- Ga vacancy near the interface between Al$_2$O$_3$ and In$_{0.5}$Ga$_{0.5}$As(110), 1.0 Å into the In$_{0.5}$Ga$_{0.5}$As from interface 1, the upper (110) face of In$_{0.5}$Ga$_{0.5}$As against Al$_2$O$_3$, site bonded to 3 As + 1 O: r2SCAN meta-GGA (remark: one site in one model; one charge is only metastable; includes a wider rearrangement of the stack; not converged with the cell's size; the same calculation in HSE06 missed its lab check) transition level above valence band of In0.5Ga0.5As (0/-1) -0.28 eV, transition level above valence band of In0.5Ga0.5As (-1/-3) 0.70 eV